formula  case  functional  remark  result
Si substituting for Mo at the coincidence interface of tetragonal MoSi2(110) with Ti-terminated TiN(111)  substituting on the most open Mo site, one antisite atom per 0.71 nm², matched at 4:9 surface cells, rotated by 0.1°, TiN strained by 0.9% and 0.6%  r²SCAN  not checked against measurements; an idealized interface, with no sites tried inside the TiN  E_seg relative to a substitutional site in bulk MoSi2 (negative if bound) -3.77 eV
Al substituting for Mo at the (114)[1-10] symmetric tilt grain boundary in C11b MoSi2  one solute atom per 0.81 nm²  r²SCAN  not checked against measurements  minimum segregation energy over all sites, relative to a substitutional site in bulk MoSi2 (negative if bound) -1.44 eV